Simulation summary

r2SCAN meta-GGA gives CaMgZr₂O₆ (#31) a crystal density of 4.667 g/cm³, an average nearest-neighbor distance of 2.094 Å, a lattice parameter a of 7.916 Å, a unit-cell parameter b of 5.657 Å, a c-axis length of 5.448 Å and a Zr-site bond length averaged over the 6 nearest neighbours of 2.103 Å.

r2SCAN meta-GGA gives ZnMn₂CrO₆ (#146) (under biaxial strain of +1.5% in the (0001) plane, other dimensions fixed) a largest local spin magnetic moment μ_spin of 3.445 Bohr magnetons, an energy relative to the unstrained structure of 6.247 meV atom⁻¹ and a mean biaxial stress (tension positive) of 7.203 GPa.